Computed values

r2SCAN + spin-orbit coupling gives hexagonal Bi₂Sr₃Ba₃N₂ [P6₃/mmc] an energy separation of the spin-split valence bands of 0.00 meV, a linear-in-k valence-band spin-splitting parameter of 0.00 eV Å, a SOC-induced conduction-band spin splitting of 0.00 meV and a spin-splitting parameter α of the conduction band of 0.00 eV Å.

r2SCAN+U predicts that monoclinic VZnLa₂O₆ [P2₁/c] has a principal EFG component Vzz at the La site of -9.55 ×10²¹ V/m², a (Vxx − Vyy)/Vzz at the La site of 0.88, a La quadrupolar coupling constant CQ (absolute value) of 47.6 MHz, a highest pure quadrupole resonance frequency of lanthanum of 9.35 MHz, a principal EFG component Vzz at the Zn site of 1.45 ×10²¹ V/m² and a (Vxx − Vyy)/Vzz at the Zn site of 0.27.

r2SCAN+rVV10 predicts that monoclinic La₆SbP₂S₃ [C2/m] has a real part ε1 of the complex permittivity for 633 nm light of 5.7 and an optical dielectric constant (imaginary part, 633 nm) of 2.4.

r2SCAN predicts that orthorhombic In₂RhLa₅ [Pbam] has a reflectance at 450 nm of 48 %, a reflectance at 550 nm of 55 %, a reflectance at 633 nm of 55 % and a reflectance at 650 nm of 55 %.

r2SCAN+U+rVV10 shifted to the HSE06 gap gives trigonal InNiCsCl₆ [P312] a direct absorption onset at α = 1 μm⁻¹ of 5.00 eV, a computed optical absorption onset relative to Eg of 0.35 eV, a direct absorption onset at α = 10 μm⁻¹ of 5.07 eV, an α at 589 nm (direct transitions only) of 0.00 per μm and an ideal solar conversion efficiency of a 0.5 micron thick PV cell without phonon-assisted absorption of 0.0 %.

r2SCAN predicts that tetragonal Ir₅RhMg₂B₂ [P4/mbm] has an abs(m_spin) on Rh (SOC) of 0.54 μ_B.

r2SCAN predicts that orthorhombic Au₇Sr₃Ge₄ [Imm2] has a Fermi-level DOS including spin-orbit effects of 0.30 per eV per atom.

r2SCAN+rVV10 gives Cs2LiSrCl5 [Cmc21] a splitting of the top two valence bands of 0.00 eV.

r2SCAN+U gives monoclinic NpIn₂LiCl₆ [C2/m] a computed min. direct gap of 2.48 eV and a computed Eg (with SOC) of 2.02 eV.

r2SCAN predicts that tetragonal IrY₃S₂ [I4/mmm] has a σ_abs/V for a small spherical nanoparticle in water at λ = 400–700 nm of 13 μm²/μm³ and a σ_abs/V for a small spherical nanoparticle in water at λ = 700–1350 nm of 17 μm²/μm³.

r2SCAN predicts that orthorhombic Ir₄La₃Ge₄ [Immm] has a bulk elastic modulus of 134 GPa.

r2SCAN gives orthorhombic Ca₈Si₁₁ [Imm2] a D(EF) of 0.39 per eV per atom.